First-principles data

[GLLB-SC] Y₃Au₃Sb₄ [I4̄3d]: calculated ΔEg (smallest vertical gap minus band gap, GLLB-SC) = 0.14 eV
[GLLB-SC] rock-salt AgBr [Fm-3m]: calculated ΔEg (smallest vertical gap minus band gap, GLLB-SC) = 1.55 eV